Relaxed structures from a DFT study of Fe on Ga's site at the Ga core of the Lomer edge dislocation in GaAs (F-43m)

They can include metastable forms and reference structures, such as a clean host or a free molecule. Learned potentials proposed many of the starting structures, and made any amorphous part.

The defect in the dipole's cell (As280FeGa279, net moment 5 μB), relaxed in r2SCAN:
560
Lattice="19.9079 -20.1493 -2.0116 19.9108 20.1493 1.9971 0 0 16.0337" pbc="T T T"
Ga 19.951 -18.006 -0.008
As 22.045 -16.568 -0.009
As 18.074 -16.514 -0.008
Ga 20.438 -12.25 -0.008
Ga 24.43 -12.284 -0.01
Ga 16.542 -12.141 -0.007
Ga 12.629 -11.978 -0.005
As 26.51 -10.884 -0.011
As 18.529 -10.755 -0.007
As 22.451 -10.813 -0.009
As 10.615 -10.672 -0.005
As 14.635 -10.677 -0.008
Ga 8.646 -6.67 0.004
Ga 12.583 -6.668 0.001
Ga 16.491 -6.563 -0.007
Ga 20.363 -6.477 -0.009
Ga 24.375 -6.469 -0.01
Ga 28.468 -6.378 -0.011
Ga 32.583 -6.379 -0.012
As 10.614 -5.332 0.006
As 6.736 -5.224 -0.003
As 14.495 -5.225 -0.005
As 18.35 -5.038 -0.008
As 22.314 -5.028 -0.009
As 26.355 -4.976 -0.011
As 34.696 -4.976 -0.013
As 30.525 -4.855 -0.012
Ga 9.402 -1.232 0.011
Ga 11.83 -1.234 0.011
Ga 5.556 -0.825 -0.001
Ga 15.675 -0.825 -0.006
Ga 1.544 -0.744 -0.001
Ga 19.688 -0.745 -0.008
Ga 23.726 -0.7 -0.009
Ga 37.326 -0.7 -0.014
Ga 27.816 -0.622 -0.011
Ga 33.235 -0.621 -0.013
As 19.555 -19.406 1.997
Ga 18.29 -15.097 1.996
Ga 22.257 -15.143 1.995
As 20.328 -13.674 1.996
As 24.345 -13.738 1.995
As 16.475 -13.52 1.997
Ga 18.527 -9.361 1.997
Ga 22.452 -9.367 1.995
Ga 26.499 -9.394 1.994
Ga 10.615 -9.333 2.001
Ga 14.625 -9.334 1.998
As 8.607 -8.02 2.003
As 12.622 -8.019 2.001
As 16.575 -7.933 1.997
As 20.468 -7.901 1.996
As 24.462 -7.93 1.994
As 28.511 -7.876 1.993
Ga 10.616 -4.035 2.024
Ga 6.847 -3.864 2.001
Ga 14.386 -3.864 1.999
Ga 18.158 -3.626 1.997
Ga 22.128 -3.597 1.995
Ga 26.22 -3.521 1.994
Ga 34.832 -3.521 1.992
Ga 30.526 -3.361 1.992
As 8.793 -2.513 2.007
As 12.438 -2.515 2.007
As 5.122 -2.215 2.003
As 16.109 -2.215 1.998
As 20.046 -2.15 1.997
As 24.056 -2.119 1.995
As 36.994 -2.119 1.99
As 28.222 -2.024 1.994
As 32.83 -2.025 1.992
Ga 8.185 1.911 2.004
Ga 13.047 1.91 2
Ga 4.055 2.096 2.003
Ga 17.177 2.096 1.996
Ga 21.19 2.144 1.996
Ga 25.127 2.205 1.996
Ga 35.924 2.205 1.99
Ga 28.79 2.682 1.993
Ga 32.257 2.678 1.992
As 10.616 3.107 2.001
As 6.241 3.467 2.001
As 14.991 3.466 1.998
As 19.096 3.582 1.997
As 23.066 3.636 1.996
As 26.768 3.933 1.994
As 34.28 3.929 1.992
As 30.525 4.276 1.993
Ga 8.6 7.718 2.001
Ga 12.634 7.718 1.999
Ga 16.711 7.865 1.998
Ga 20.704 7.9 1.996
Ga 24.599 8.009 1.994
Ga 28.512 8.172 1.994
As 10.617 9.243 2
As 14.631 9.265 1.999
As 18.689 9.336 1.998
As 22.611 9.396 1.995
As 26.505 9.473 1.993
Ga 24.651 13.588 1.994
Ga 16.768 13.68 1.999
Ga 20.778 13.673 1.997
As 18.828 15.121 1.997
As 22.791 15.111 1.996
Ga 19.95 -18.005 4.001
As 22.043 -16.566 4
As 18.073 -16.513 4
Ga 20.439 -12.251 4
Ga 24.431 -12.284 3.999
Ga 16.544 -12.144 4.002
Ga 12.63 -11.98 4.004
As 26.51 -10.884 3.998
As 18.53 -10.755 4.001
As 22.452 -10.813 3.999
As 10.615 -10.676 4.005
As 14.638 -10.681 4.002
Ga 8.632 -6.678 4.007
Ga 12.599 -6.678 4.004
Ga 16.495 -6.565 4.002
Ga 20.366 -6.477 4
Ga 24.376 -6.47 3.999
Ga 28.468 -6.379 3.997
Ga 32.583 -6.379 3.997
As 10.615 -5.369 4.017
As 6.729 -5.224 4.005
As 14.502 -5.225 4.003
As 18.353 -5.039 4.001
As 22.316 -5.029 4
As 26.356 -4.976 3.998
As 34.695 -4.976 3.996
As 30.525 -4.855 3.997
Ga 9.399 -1.233 4.008
Ga 11.833 -1.235 4.008
Ga 5.554 -0.823 4.007
Ga 15.677 -0.823 4.002
Ga 1.542 -0.744 4.008
Ga 19.69 -0.744 4.001
Ga 23.727 -0.7 3.999
Ga 37.325 -0.7 3.994
Ga 27.818 -0.622 3.998
Ga 33.233 -0.621 3.996
As 7.749 0.531 4.007
As 13.481 0.531 4.003
As 3.678 0.694 4.008
As 17.553 0.694 4.001
As 21.585 0.743 4
As 25.621 0.816 4
As 35.431 0.816 3.994
As 29.279 1.344 3.998
As 31.767 1.341 3.996
Ga 10.616 4.634 4.005
Ga 6.402 4.91 4.005
Ga 14.831 4.909 4.002
Ga 18.884 5.007 4.001
Ga 22.851 5.053 4
Ga 26.679 5.306 3.998
Ga 34.371 5.304 3.996
Ga 30.526 5.577 3.997
As 8.581 6.214 4.005
As 12.652 6.213 4.004
As 16.795 6.411 4.002
As 20.813 6.476 4.001
As 24.665 6.631 3.998
As 28.516 6.837 3.997
As 32.535 6.836 3.996
Ga 10.617 10.747 4.005
Ga 14.643 10.755 4.003
Ga 18.69 10.782 4.002
Ga 22.614 10.79 3.999
Ga 26.515 10.815 3.999
As 16.68 12.219 4.003
As 20.673 12.249 4.001
As 24.567 12.218 3.998
As 12.631 12.273 4.004
Ga 22.984 16.523 4.001
Ga 19.015 16.552 4.002
As 21.096 18 4.001
As 19.555 -19.406 6.005
Ga 18.291 -15.098 6.005
Ga 22.257 -15.143 6.005
As 20.328 -13.674 6.005
As 24.346 -13.738 6.003
As 16.476 -13.522 6.007
Ga 18.529 -9.362 6.006
Ga 22.453 -9.368 6.003
Ga 26.499 -9.394 6.002
Ga 10.615 -9.333 6.008
Ga 14.627 -9.336 6.007
As 8.605 -8.02 6.01
As 12.625 -8.02 6.008
As 16.577 -7.934 6.007
As 20.469 -7.901 6.005
As 24.463 -7.93 6.003
As 28.511 -7.876 6.002
Ga 10.615 -4.027 6.009
Ga 6.846 -3.864 6.01
Ga 14.386 -3.864 6.008
Ga 18.158 -3.627 6.005
Ga 22.129 -3.598 6.004
Ga 26.22 -3.521 6.002
Ga 34.832 -3.521 6
Ga 30.526 -3.361 6.001
As 8.792 -2.511 6.008
As 12.44 -2.513 6.008
As 5.122 -2.215 6.011
As 16.109 -2.215 6.006
As 20.047 -2.15 6.005
As 24.057 -2.119 6.004
As 36.994 -2.119 5.999
As 28.222 -2.024 6.002
As 32.829 -2.025 6
Ga 8.183 1.913 6.01
Ga 13.049 1.913 6.007
Ga 4.054 2.098 6.012
Ga 17.179 2.098 6.005
Ga 21.191 2.145 6.004
Ga 25.128 2.205 6.004
Ga 35.923 2.205 5.998
Ga 28.79 2.682 6.002
Ga 32.257 2.678 6.001
As 10.616 3.108 6.008
As 6.24 3.469 6.01
As 14.992 3.468 6.007
As 19.097 3.583 6.006
As 23.067 3.637 6.004
As 26.768 3.933 6.002
As 34.28 3.93 6
As 30.525 4.277 6.001
Ga 8.6 7.718 6.009
Ga 12.634 7.718 6.008
Ga 16.711 7.864 6.007
Ga 20.703 7.899 6.005
Ga 24.596 8.006 6.003
Ga 28.511 8.17 6.002
As 10.617 9.242 6.009
As 14.631 9.265 6.007
As 18.689 9.336 6.006
As 22.611 9.395 6.003
As 26.503 9.469 6.003
Ga 24.646 13.585 6.003
Ga 16.767 13.679 6.007
Ga 20.776 13.672 6.006
As 18.826 15.121 6.006
As 22.788 15.111 6.005
Ga 19.951 -18.005 8.01
As 22.045 -16.568 8.009
As 18.074 -16.514 8.01
Ga 20.438 -12.251 8.009
Ga 24.431 -12.284 8.008
Ga 16.544 -12.144 8.011
Ga 12.63 -11.98 8.012
As 26.51 -10.885 8.007
As 18.53 -10.755 8.011
As 22.452 -10.813 8.008
As 10.615 -10.676 8.012
As 14.638 -10.681 8.011
Ga 8.632 -6.678 8.013
Ga 12.599 -6.678 8.011
Ga 16.496 -6.565 8.011
Ga 20.366 -6.477 8.009
Ga 24.376 -6.469 8.007
Ga 28.468 -6.378 8.006
Ga 32.583 -6.379 8.005
As 10.615 -5.368 8.001
As 6.729 -5.224 8.014
As 14.502 -5.225 8.012
As 18.353 -5.039 8.01
As 22.316 -5.029 8.008
As 26.356 -4.976 8.007
As 34.695 -4.976 8.005
As 30.525 -4.855 8.006
Ga 9.399 -1.234 8.009
Ga 11.833 -1.235 8.009
Ga 5.554 -0.823 8.015
Ga 15.677 -0.823 8.01
Ga 1.542 -0.744 8.016
Ga 19.69 -0.744 8.009
Ga 23.727 -0.7 8.008
Ga 37.325 -0.7 8.003
Ga 27.818 -0.621 8.007
Ga 33.233 -0.621 8.005
As 7.749 0.531 8.014
As 13.481 0.531 8.01
As 3.678 0.694 8.016
As 17.553 0.694 8.009
As 21.585 0.744 8.009
As 25.621 0.817 8.008
As 35.431 0.816 8.003
As 29.279 1.344 8.006
As 31.767 1.341 8.005
Ga 10.616 4.634 8.012
Ga 6.402 4.91 8.015
Ga 14.831 4.909 8.012
Ga 18.884 5.007 8.01
Ga 22.85 5.052 8.009
Ga 26.678 5.305 8.007
Ga 34.372 5.303 8.005
Ga 30.526 5.577 8.006
As 8.581 6.214 8.013
As 12.652 6.213 8.012
As 16.795 6.411 8.011
As 20.813 6.476 8.01
As 24.664 6.629 8.008
As 28.515 6.835 8.007
As 32.536 6.835 8.005
Ga 10.617 10.747 8.013
Ga 14.643 10.755 8.012
Ga 18.689 10.781 8.011
Ga 22.613 10.789 8.008
Ga 26.514 10.813 8.007
As 16.679 12.219 8.011
As 20.672 12.249 8.01
As 24.565 12.216 8.008
As 12.631 12.273 8.012
Ga 22.984 16.523 8.009
Ga 19.014 16.552 8.01
As 21.095 18 8.009
As 19.557 -19.407 10.014
Ga 18.29 -15.097 10.014
Ga 22.258 -15.143 10.013
As 20.328 -13.674 10.013
As 24.346 -13.738 10.012
As 16.475 -13.52 10.016
Ga 18.527 -9.361 10.015
Ga 22.452 -9.367 10.012
Ga 26.499 -9.394 10.011
Ga 10.615 -9.333 10.016
Ga 14.626 -9.335 10.015
As 8.607 -8.019 10.016
As 12.623 -8.019 10.014
As 16.575 -7.933 10.016
As 20.468 -7.901 10.013
As 24.462 -7.93 10.011
As 28.511 -7.876 10.01
Ga 10.616 -4.035 9.995
Ga 6.847 -3.864 10.018
Ga 14.386 -3.864 10.016
Ga 18.158 -3.626 10.014
Ga 22.128 -3.597 10.012
Ga 26.22 -3.52 10.011
Ga 34.832 -3.521 10.009
Ga 30.526 -3.361 10.01
As 8.793 -2.513 10.01
As 12.438 -2.515 10.01
As 5.123 -2.215 10.019
As 16.109 -2.214 10.014
As 20.046 -2.149 10.013
As 24.056 -2.119 10.012
As 36.994 -2.119 10.008
As 28.222 -2.024 10.011
As 32.83 -2.024 10.009
Ga 8.185 1.911 10.017
Ga 13.047 1.91 10.014
Ga 4.055 2.096 10.021
Ga 17.177 2.096 10.014
Ga 21.19 2.144 10.013
Ga 25.127 2.205 10.013
Ga 35.924 2.205 10.007
Ga 28.79 2.682 10.011
Ga 32.257 2.678 10.009
As 10.616 3.107 10.016
As 6.241 3.467 10.019
As 14.991 3.466 10.016
As 19.096 3.582 10.014
As 23.066 3.636 10.014
As 26.767 3.932 10.011
As 34.28 3.929 10.009
As 30.525 4.276 10.01
Ga 8.6 7.718 10.018
Ga 12.633 7.718 10.017
Ga 16.711 7.865 10.015
Ga 20.703 7.899 10.014
Ga 24.597 8.007 10.012
Ga 28.511 8.169 10.011
As 10.617 9.243 10.017
As 14.631 9.264 10.016
As 18.689 9.336 10.015
As 22.611 9.396 10.013
As 26.503 9.469 10.012
Ga 24.647 13.585 10.012
Ga 16.767 13.68 10.016
Ga 20.776 13.672 10.014
As 18.826 15.121 10.014
As 22.788 15.111 10.013
Ga 19.951 -18.005 12.018
As 22.045 -16.567 12.017
As 18.074 -16.514 12.018
Ga 20.438 -12.251 12.017
Ga 24.431 -12.284 12.016
Ga 16.542 -12.141 12.02
Ga 12.629 -11.978 12.02
As 26.51 -10.884 12.015
As 18.529 -10.755 12.019
As 22.452 -10.813 12.016
As 10.615 -10.672 12.022
As 14.635 -10.677 12.022
Ga 8.647 -6.669 12.015
Ga 12.584 -6.669 12.013
Ga 16.491 -6.563 12.02
Ga 20.364 -6.476 12.017
Ga 24.375 -6.469 12.016
Ga 28.468 -6.378 12.014
Ga 32.583 -6.378 12.013
As 10.615 -5.332 12.012
As 6.736 -5.224 12.022
As 14.495 -5.225 12.02
As 18.35 -5.038 12.018
As 22.314 -5.028 12.017
As 26.355 -4.976 12.015
As 34.696 -4.976 12.013
As 30.525 -4.855 12.014
Ga 9.402 -1.232 12.006
Ga 11.83 -1.234 12.006
Ga 5.556 -0.825 12.023
Ga 15.675 -0.825 12.018
Ga 1.544 -0.744 12.025
Ga 19.688 -0.744 12.018
Ga 23.726 -0.7 12.017
Ga 37.327 -0.7 12.012
Ga 27.816 -0.622 12.015
Ga 33.235 -0.621 12.013
As 7.746 0.528 12.022
As 13.485 0.528 12.018
As 3.68 0.691 12.026
As 17.552 0.692 12.018
As 21.583 0.743 12.018
As 25.62 0.816 12.017
As 35.432 0.816 12.011
As 29.279 1.344 12.015
As 31.767 1.34 12.013
Ga 10.616 4.631 12.022
Ga 6.403 4.909 12.023
Ga 14.83 4.909 12.02
Ga 18.884 5.007 12.018
Ga 22.85 5.053 12.018
Ga 26.679 5.306 12.015
Ga 34.371 5.304 12.013
Ga 30.526 5.577 12.014
As 8.582 6.213 12.022
As 12.651 6.213 12.021
As 16.794 6.41 12.019
As 20.813 6.476 12.018
As 24.665 6.631 12.017
As 28.516 6.836 12.015
As 32.535 6.836 12.014
Ga 10.617 10.747 12.021
Ga 14.643 10.755 12.02
Ga 18.69 10.782 12.019
Ga 22.615 10.79 12.017
Ga 26.516 10.815 12.016
As 16.68 12.219 12.02
As 20.673 12.249 12.018
As 24.567 12.218 12.017
As 12.631 12.273 12.021
Ga 22.985 16.523 12.018
Ga 19.015 16.552 12.019
As 21.096 18 12.018
As 19.557 -19.407 14.022
Ga 18.29 -15.097 14.022
Ga 22.257 -15.143 14.021
As 20.328 -13.674 14.021
As 24.346 -13.738 14.02
As 16.474 -13.521 14.023
Ga 18.526 -9.36 14.023
Ga 22.452 -9.367 14.02
Ga 26.499 -9.394 14.019
Ga 10.615 -9.327 14.025
Ga 14.618 -9.326 14.024
As 8.613 -8.005 14.026
As 12.617 -8.005 14.024
As 16.574 -7.933 14.023
As 20.467 -7.901 14.021
As 24.462 -7.93 14.019
As 28.511 -7.876 14.019
Fe 10.615 -4.076 14.026
Ga 6.884 -3.866 14.026
Ga 14.349 -3.866 14.024
Ga 18.142 -3.628 14.022
Ga 22.121 -3.596 14.021
Ga 26.217 -3.52 14.019
Ga 34.835 -3.52 14.017
Ga 30.526 -3.36 14.018
As 8.845 -2.519 14.025
As 12.386 -2.522 14.025
As 5.148 -2.22 14.028
As 16.084 -2.22 14.023
As 20.034 -2.152 14.022
As 24.052 -2.12 14.021
As 36.999 -2.12 14.016
As 28.22 -2.024 14.019
As 32.832 -2.025 14.017
Ga 8.183 1.905 14.027
Ga 13.049 1.906 14.024
Ga 4.055 2.096 14.029
Ga 17.178 2.096 14.022
Ga 21.19 2.144 14.021
Ga 25.127 2.205 14.021
Ga 35.923 2.205 14.015
Ga 28.79 2.682 14.019
Ga 32.257 2.678 14.018
As 10.616 3.103 14.025
As 6.242 3.466 14.027
As 14.991 3.465 14.024
As 19.096 3.582 14.022
As 23.066 3.636 14.022
As 26.768 3.933 14.019
As 34.28 3.929 14.017
As 30.525 4.276 14.018
Ga 8.6 7.718 14.026
Ga 12.634 7.718 14.025
Ga 16.711 7.865 14.023
Ga 20.703 7.899 14.022
Ga 24.599 8.009 14.021
Ga 28.512 8.172 14.019
As 10.617 9.242 14.025
As 14.631 9.265 14.024
As 18.689 9.336 14.023
As 22.611 9.396 14.021
As 26.505 9.473 14.022
Ga 24.651 13.588 14.021
Ga 16.768 13.68 14.024
Ga 20.778 13.673 14.023
As 18.828 15.121 14.023
As 22.792 15.111 14.022
As 7.746 0.528 16.033
As 13.484 0.528 16.029
As 3.68 0.692 16.032
As 17.552 0.692 16.025
As 21.583 0.742 16.025
As 25.62 0.816 16.025
As 35.432 0.816 16.02
As 29.279 1.343 16.023
As 31.767 1.34 16.022
Ga 10.616 4.631 16.029
Ga 6.403 4.909 16.031
Ga 14.83 4.909 16.028
Ga 18.884 5.007 16.027
Ga 22.85 5.053 16.026
Ga 26.679 5.306 16.024
Ga 34.371 5.304 16.021
Ga 30.526 5.577 16.022
As 8.582 6.213 16.03
As 12.651 6.213 16.029
As 16.794 6.411 16.028
As 20.813 6.476 16.026
As 24.665 6.631 16.024
As 28.516 6.837 16.023
As 32.535 6.836 16.021
Ga 10.617 10.747 16.03
Ga 14.643 10.755 16.028
Ga 18.69 10.782 16.027
Ga 22.616 10.79 16.025
Ga 26.524 10.824 16.024
As 16.68 12.219 16.028
As 20.674 12.249 16.026
As 24.568 12.218 16.024
As 12.631 12.273 16.029
Ga 23 16.522 16.026
Ga 19.022 16.553 16.027
As 21.108 17.998 16.026
